Calculated properties

1. free-standing (101) slab of tetragonal (P42/nmc) HfO2 with 5 cation layers, 3.6 × 3.6 × 5.2 Å cell setting, +1.5% equibiaxial strain, adsorbate-free: r2SCAN+rVV10 (remark: this method missed its lab check; it may have no barrier to the lower form; only metastable) Δd_1,2/d_bulk (cation layers counted from the surface, average of both surfaces) -1.0 %, Δd_2,3/d_bulk (cation layers counted from the surface, average of both surfaces) -0.2 %
2. freestanding (001)-oriented ZrO2 thin film 6 cation layers thick, cut from the ferroelectric orthorhombic Pca2_1 phase, polar axis c, with 2 × (O added as a peroxide) on each face per 27 Å² cell, faces named by its polarization as cut: r2SCAN+rVV10 (remark: not checked against measurements; the film left that phase as it relaxed, and what it became depends on the search) Δd_1,2/d_bulk (cation layers counted from the positive-polarization face) 4.0 %, Δd_2,3/d_bulk (cation layers counted from the positive-polarization face) 4.4 %, Δd_3,4/d_bulk (cation layers counted from the positive-polarization face) 4.2 %, Δd_4,5/d_bulk (cation layers counted from the positive-polarization face) 4.4 %, Δd_5,6/d_bulk (cation layers counted from the positive-polarization face) 4.0 %